DFT results

Ru(0001) with 1 ML of H in fcc sites, C atom (bonded to 2 H, N and C; one of 2 alike) of intact adsorbed SiH3(NEt2), coverage 0.99 per nm² by PBEsol ΔSCF on r²SCAN+rVV10 geometries (remark: its lab check passed, but had no case like this) → C 1s BE (vs. EF, one-point calibration to experiment) 285.57 eV
bare 4H-SiC(11-20), C atom (bonded to H and 2 C, and to Si of the surface) of intact adsorbed pyridine, coverage 0.93 per nm² by r²SCAN ΔSCF on r²SCAN+rVV10 geometries → C 1s core ionization energy (relative to the vacuum level of the surface with no adsorbate, calibrated using one experimental peak) 289.18 eV, C 1s CLS relative to the substrate component 1.37 eV, initial-state contribution to the substrate-referenced carbon 1s binding-energy shift 0.57 eV, final-state component of the C 1s CLS (referenced to the substrate line) 0.80 eV
bare NiSi (010) substrate (Pnma axes, b < a, c), C atom (in C8H24N4Ta; bonded to 3 H and N; one of 8 alike) of reacted Ta(NMe2)5 (split into C8H24N4Ta (on Ni and Si) and C2H6N (on Ni and Si)), coverage 0.44 per nm² by r²SCAN ΔSCF on r²SCAN+rVV10 geometries (remark: its lab check passed, but had no case like this; the thin slab distorts; the surface is metastable, as it has a lower form; other products may be lower; a charge-transfer final state, so the main line may lie higher) → C 1s BE (vs. EF, one-point calibration to experiment) 286.39 eV
(-111)-oriented monoclinic HfO2 with a hydroxylated surface holding 2.3 terminal OH, 2.3 bridged OH and 2.3 H2O per square nanometre, C atom (bonded to O and 2 C) of intact adsorbed hexafluoroacetylacetone (enol), coverage 0.76 per nm² by r²SCAN ΔSCF on r²SCAN+rVV10 geometries (remark: its lab check passed, but had no case like this; at best metastable, as a reacted form is lower; a bond of the surface opens) → C 1s core ionization energy (relative to the vacuum level of the surface with no adsorbate, calibrated using one experimental peak) 291.92 eV
hydroxylated anatase TiO2(001), with 4.7 terminal OH per nm², C atom (bonded to N and 2 C; C-N 1.35 Å, C-C 1.40 to 1.41 Å) of intact adsorbed benzotriazole, coverage 0.78 per nm² by r²SCAN ΔSCF on r²SCAN+rVV10 geometries (remark: its lab check passed, but had no case like this; the real surface's full reconstruction is left out) → C 1s core ionization energy (relative to the vacuum level of the surface with no adsorbate, calibrated using one experimental peak) 291.72 eV
AlN(0001) with 75% F coverage relative to the top-layer Al sites, C atom (in C2H6Ga; bonded to 3 H and Ga) of reacted GaMe3 (split into C2H6Ga (on Al and F) and CH3 (on Al)), coverage 1.00 per nm² by HSE06 ΔSCF on r²SCAN+rVV10 geometries (remark: its lab check passed, but had no case like this; the slab has an unscreened polarization field; the slab's own field lowers the top's lines by roughly 0.55 eV against the substrate's; other products may be lower) → C 1s core ionization energy (relative to the vacuum level of the surface with no adsorbate, calibrated using one experimental peak) 289.95 eV
half-monolayer (2×1) phase of O in triply coordinated sites on Mo(110), C atom (bonded to H, 2 C and Hf; one of 10 alike) of intact adsorbed HfCp2Cl2, coverage 0.89 per nm² by r²SCAN ΔSCF on r²SCAN+rVV10 geometries (remark: its lab check passed, but had no case like this; the hole is probably overscreened in this small cell) → C 1s BE (vs. EF, one-point calibration to experiment) 285.22 eV
am-Ta2O5 with a surface OH concentration of 4.7 per nm², C atom (in C5H16NSi, which has no bond to the surface; bonded to 3 H and Si; one of 3 alike) of reacted SiMe3(NMe2) (turned into C5H16NSi (with H from the slab, with no bond to the surface)), coverage 0.79 per nm² by PBEsol ΔSCF on r²SCAN+rVV10 geometries (remark: its lab check passed, but had no case like this; one small patch, and a learned potential made the glass; the surface is metastable, as it has a lower form; other products may be lower) → C 1s core ionization energy (relative to the vacuum level of the surface with no adsorbate, calibrated using one experimental peak) 289.77 eV